Simulation summary

1. single tungsten adatom on platinum (111) subjected to 3% in-plane biaxial compression: transition-state theory on PBEsol (remark: not checked against measurements; the prefactor is assumed, and may be tenfold off) rate per path of the adatom exchange mechanism with a surface-layer atom at 25 °C 0.00027 s⁻¹, rate per path of the adatom exchange mechanism with a surface-layer atom at 100 °C 0.66 s⁻¹, rate per path of the adatom exchange mechanism with a surface-layer atom at 250 °C 5200 s⁻¹, rate per path of the adatom exchange mechanism with a surface-layer atom at 400 °C 790000 s⁻¹
2. lone Ru adatom on the Cr-alloyed Cu(111) surface, with Cr in 25% of top-layer sites: transition-state theory on RPBE with PBEsol's prefactor (remark: not checked against measurements; the program warned about an electronic state; functionals disagree on its spin; the added element's arrangement is assumed; the prefactor is assumed, and may be tenfold off) rate per path of the adatom exchange mechanism with a surface-layer atom at 25 °C 5.3e-07 s⁻¹, rate per path of the adatom exchange mechanism with a surface-layer atom at 100 °C 0.0028 s⁻¹, rate per path of the adatom exchange mechanism with a surface-layer atom at 250 °C 48 s⁻¹, rate per path of the adatom exchange mechanism with a surface-layer atom at 400 °C 11000 s⁻¹
3. a single Pt adatom on Ir(110): transition-state theory on PBEsol (remark: the same calculation in r2SCAN+rVV10 missed its lab check on barriers; the prefactor is assumed, and may be tenfold off) rate per path of the adatom exchange mechanism with a surface-layer atom at 25 °C 3.4e-10 s⁻¹, rate per path of the adatom exchange mechanism with a surface-layer atom at 100 °C 7.6e-06 s⁻¹, rate per path of the adatom exchange mechanism with a surface-layer atom at 250 °C 0.69 s⁻¹, rate per path of the adatom exchange mechanism with a surface-layer atom at 400 °C 390 s⁻¹
4. a single Cr adatom on Ag(100): transition-state theory on r2SCAN+rVV10 (remark: this method missed its lab check on barriers; the prefactor is assumed, and may be tenfold off) rate per path of the adatom exchange mechanism with a surface-layer atom at 25 °C 15 s⁻¹, rate per path of the adatom exchange mechanism with a surface-layer atom at 100 °C 2900 s⁻¹, rate per path of the adatom exchange mechanism with a surface-layer atom at 250 °C 1.2e+06 s⁻¹, rate per path of the adatom exchange mechanism with a surface-layer atom at 400 °C 3.3e+07 s⁻¹
5. a single Co adatom on Ta(110) with Cr in a quarter of its top layer: transition-state theory on PBEsol (remark: not checked against measurements; functionals disagree on its spin; the added element's arrangement is assumed; the prefactor is assumed, and may be tenfold off) rate per path of the adatom exchange mechanism with a surface-layer atom at 25 °C 9.4e+06 s⁻¹, rate per path of the adatom exchange mechanism with a surface-layer atom at 100 °C 1.2e+08 s⁻¹, rate per path of the adatom exchange mechanism with a surface-layer atom at 250 °C 2.1e+09 s⁻¹, rate per path of the adatom exchange mechanism with a surface-layer atom at 400 °C 1e+10 s⁻¹
6. a single Rh adatom on Ni(100): transition-state theory on RPBE (remark: the same calculation in r2SCAN+rVV10 missed its lab check on barriers; the prefactor is assumed, and may be tenfold off) rate per path of the adatom exchange mechanism with a surface-layer atom at 25 °C 8.7e-06 s⁻¹, rate per path of the adatom exchange mechanism with a surface-layer atom at 100 °C 0.029 s⁻¹, rate per path of the adatom exchange mechanism with a surface-layer atom at 250 °C 300 s⁻¹, rate per path of the adatom exchange mechanism with a surface-layer atom at 400 °C 51000 s⁻¹
7. Os adatom on Ru(10-10): transition-state theory on PBEsol (remark: the same calculation in r2SCAN+rVV10 missed its lab check on barriers; functionals disagree on its spin; the prefactor is assumed, and may be tenfold off) rate per path of the adatom exchange mechanism with a surface-layer atom at 25 °C 1.7e-17 s⁻¹, rate per path of the adatom exchange mechanism with a surface-layer atom at 100 °C 1.3e-11 s⁻¹, rate per path of the adatom exchange mechanism with a surface-layer atom at 250 °C 6.3e-05 s⁻¹, rate per path of the adatom exchange mechanism with a surface-layer atom at 400 °C 0.32 s⁻¹
8. Ge adatom on W(100): transition-state theory on PBEsol with r2SCAN+rVV10's prefactor (remark: the same calculation in r2SCAN+rVV10 missed its lab check on barriers; the prefactor is assumed, and may be tenfold off) rate per path of the adatom exchange mechanism with a surface-layer atom at 25 °C 1.5e-22 s⁻¹, rate per path of the adatom exchange mechanism with a surface-layer atom at 100 °C 1.3e-15 s⁻¹, rate per path of the adatom exchange mechanism with a surface-layer atom at 250 °C 1.1e-07 s⁻¹, rate per path of the adatom exchange mechanism with a surface-layer atom at 400 °C 0.0027 s⁻¹
9. Ti adatom on Al(100): transition-state theory on r2SCAN+rVV10 (remark: this method missed its lab check on barriers; functionals disagree on its spin; the prefactor is assumed, and may be tenfold off) rate per path of the adatom exchange mechanism with a surface-layer atom at 25 °C 290000 s⁻¹, rate per path of the adatom exchange mechanism with a surface-layer atom at 100 °C 7.9e+06 s⁻¹, rate per path of the adatom exchange mechanism with a surface-layer atom at 250 °C 3.4e+08 s⁻¹, rate per path of the adatom exchange mechanism with a surface-layer atom at 400 °C 2.8e+09 s⁻¹
10. Ni adatom on Rh(110): transition-state theory on RPBE with PBEsol's prefactor (remark: the same calculation in r2SCAN+rVV10 missed its lab check on barriers; the prefactor is assumed, and may be tenfold off) rate per path of the adatom exchange mechanism with a surface-layer atom at 25 °C 0.034 s⁻¹, rate per path of the adatom exchange mechanism with a surface-layer atom at 100 °C 20 s⁻¹, rate per path of the adatom exchange mechanism with a surface-layer atom at 250 °C 29000 s⁻¹, rate per path of the adatom exchange mechanism with a surface-layer atom at 400 °C 1.6e+06 s⁻¹
11. a single V adatom on Au(100): transition-state theory on r2SCAN+rVV10 (remark: this method missed its lab check on barriers; the prefactor is assumed, and may be tenfold off) rate per path of the adatom exchange mechanism with a surface-layer atom at 25 °C 8.2e+08 s⁻¹, rate per path of the adatom exchange mechanism with a surface-layer atom at 100 °C 4.8e+09 s⁻¹, rate per path of the adatom exchange mechanism with a surface-layer atom at 250 °C 3.6e+10 s⁻¹, rate per path of the adatom exchange mechanism with a surface-layer atom at 400 °C 1.1e+11 s⁻¹
12. a single Hf adatom on Pd(100): transition-state theory on RPBE with PBEsol's prefactor (remark: the same calculation in r2SCAN+rVV10 missed its lab check on barriers; the program warned about an electronic state; the slab's magnetism may be an artefact; the prefactor is assumed, and may be tenfold off) rate per path of the adatom exchange mechanism with a surface-layer atom at 25 °C 1.2e+06 s⁻¹, rate per path of the adatom exchange mechanism with a surface-layer atom at 100 °C 2.3e+07 s⁻¹, rate per path of the adatom exchange mechanism with a surface-layer atom at 250 °C 6.2e+08 s⁻¹, rate per path of the adatom exchange mechanism with a surface-layer atom at 400 °C 3.9e+09 s⁻¹